{"compound": "InMe3 adsorbed on fluorinated bixbyite Y2O3(111), with 9.3 F per nm²", "system": "molecularly adsorbed at 0.52 per nm²", "method": "r2SCAN+rVV10", "remark": "one of several forms of this termination", "net Bader charge of the adsorbate [e]": -0.07, "ΔE_vac on adsorption [eV]": 0.25}
{"compound": "non-crystalline La2Hf2O7", "system": "reaction La-O + NH3 → La-NH2 + H-O of one molecule with one La-O bond, bond with min. ETS among those tested", "method": "PBE0-D3(BJ) on r2SCAN+rVV10 geometries", "remark": "barely checked against measurements; a learned potential made the glass; probably about 0.2 eV too low, to judge by coupled cluster on molecules; the search is unsure in glasses with a metal", "activation energy Ea from the lowest-energy pre-reaction state at the bond [eV]": 0.16}
{"compound": "amorphous In-Zn oxide (In:Zn = 5:1)", "system": "O atom (bonded to 3 In; 2.61 Å from the defect) at interstitial H (charge +1; as a hydroxyl; nearest metals In at 2.6 Å, In at 2.7 Å, In at 2.7 Å, In at 2.8 Å and In at 2.8 Å)", "method": "DFT (r2SCAN)", "remark": "such values missed their lab check; a learned potential made the glass", "¹⁷O C_Q [MHz]": 4.74, "EFG tensor asymmetry": 0.69}
{"compound": "Ti_3 cluster on the clean AlN(10-10) surface", "system": "best structure from the search, no reaction with the substrate", "method": "rev-vdW-DF2", "remark": "the same calculation in r2SCAN+rVV10 missed its lab check; the intact adatom is only metastable; its magnetic state differs between methods; the flat form isn't level", "energy released per atom when isolated adatoms aggregate into the cluster (positive if exothermic) [eV]": 0.43}